First-principles data

amorphous InGaZnO4, Zn atom (bonded to 4 O; 3.36 Å from the defect) at interstitial H (charge -1; as H on metal; nearest metals Zn at 1.7 Å, Ga at 1.7 Å, Zn at 2.7 Å, Ga at 3.2 Å and Ga at 3.2 Å) | r2SCAN (remark: not checked against measurements; a learned potential made the glass; usually not the lowest form at this charge; without the cell's charged background, about 0.2 eV higher per unit of positive charge; with the core hole its sign may differ) | initial-state Zn 1s core-level binding energy shift relative to the Zn average in the defect-free film: -0.10 eV | ΔEB(Zn 1s, initial state) with respect to the same site in the defect-free cell: 0.06 eV